Calculated properties

We ran r²SCAN+rVV10 on AgTeI3 [P1] and found that its occupation n_5p per I atom is 5.2 and its DOS-weighted average of E − E_VBM over occupied I 5p states is -2.15 eV.